DFT results

* NaLaSe2 (P-3m1, #164): LMBJ hole mass (harmonic mean over directions) 0.886 m_e
* Cs2HgPbCl6 (Fm-3m, #225): r2SCAN hole mass (harmonic mean over directions) 0.486 m_e
* MgZnSe2 (R-3m, #166): TASK (remark: doubtful) hole mass (harmonic mean over directions) 0.575 m_e
* CsRbCa2Sb2 (P4mm): LDA hole mass (harmonic mean over directions) 0.800 m_e
* MgCd3Se2Te2 (Cmm2): TASK hole mass (harmonic mean over directions) 0.400 m_e
* MgScGaO4 (Imma, #74): HLE17 (remark: doubtful) hole mass (harmonic mean over directions) 1.271 m_e
* HfGeO4 (P-421m): WC hole mass (harmonic mean over directions) 2.016 m_e
* Sr2HgMoO6 (I4/m, #87): r²SCAN+D3(BJ) (remark: doubtful) hole mass (harmonic mean over directions) 2.449 m_e
* Pb4CdS4Se (R3m, #160): r2SCAN hole mass (harmonic mean over directions) 0.246 m_e
* SbPSSe2 (Cm): r²SCAN+D3(BJ) hole mass (harmonic mean over directions) 0.440 m_e, highest zone-centre vibration of the computed cell 402.1 cm⁻¹
* Y2TeSeH2 (P-6m2, #187): PBEsol hole mass (harmonic mean over directions) 0.180 m_e, shear modulus (Hill average) 64.67 GPa, Young's modulus (Hill average) 154.0 GPa, elastic constant C11 163.3 GPa, elastic constant C12 44.03 GPa
* PoTe3Se8 (C2): r²SCAN+D3(BJ) hole mass (harmonic mean over directions) 0.252 m_e, highest zone-centre vibration of the computed cell 206.8 cm⁻¹, energy of mixing from TeSe2 and PoSe2 in the C2 structure 4.142 meV/atom